r²SCAN run on B-V2O5, (100) face, top layer O, then V, from the bulk band edges finished: ionization potential (IP) = 9.00 eV